Computed values

DFT (PBEsol) gives MnPd2In (Fm-3m) (+0.75% biaxial strain in the (001) plane) a magnetic moment per atom of 1.04 μB/atom.